First-principles data

## Nb3N5 in Cmcm, (001) surface, 5.2 Å film
GGA-PBE results
average nearest-neighbor distance ⟨d_NN⟩: 1.935 angstrom
slab thickness d between the centres of the outermost atoms: 4.207 angstrom
shortest interatomic distance: 1.875 angstrom

## AlInN₂ in #156, (112̄0)-oriented surface, 4.9 Å thick
DFT-LDA results
average nearest-neighbor distance ⟨d_NN⟩: 1.890 angstrom
slab thickness d between the centres of the outermost atoms: 3.535 angstrom
shortest interatomic distance: 1.796 angstrom

## FeLiAs, (100)-oriented film, thickness ≈ 8 Å, Cd substituted for the outermost Li
GGA-PBE results
average nearest-neighbor distance ⟨d_NN⟩: 2.475 angstrom
vertical distance between the top and bottom atoms: 6.190 angstrom
distance from a substituted site to the nearest host atom in the film: 2.766 angstrom

## HfThSi2O8 in I-4m2, (100) surface, 3.4 Å film
r²SCAN results
average nearest-neighbor distance ⟨d_NN⟩: 1.714 angstrom
slab thickness d between the centres of the outermost atoms: 2.501 angstrom
shortest interatomic distance: 1.624 angstrom

## MoRuSi in F-43m, (110) surface, 10.2 Å film
r²SCAN results
average nearest-neighbor distance ⟨d_NN⟩: 2.441 angstrom
slab thickness d between the centres of the outermost atoms: 8.108 angstrom
shortest interatomic distance: 2.393 angstrom

## Al₂Ga₂PN₃ in #42, (110)-oriented surface, 11.9 Å thick
GGA-PBE results
average nearest-neighbor distance ⟨d_NN⟩: 1.947 angstrom
slab thickness d between the centres of the outermost atoms: 11.07 angstrom
shortest interatomic distance: 1.802 angstrom

## CuMgP in #62, (100)-oriented surface, 12.9 Å thick
GGA-PBEsol results
average nearest-neighbor distance ⟨d_NN⟩: 2.418 angstrom
slab thickness d between the centres of the outermost atoms: 12.04 angstrom
shortest interatomic distance: 2.279 angstrom

## PbZnSc₂ in #123, (110)-oriented surface, 7.4 Å thick
GGA-PBEsol results
average nearest-neighbor distance ⟨d_NN⟩: 2.920 angstrom
slab thickness d between the centres of the outermost atoms: 5.800 angstrom
shortest interatomic distance: 2.835 angstrom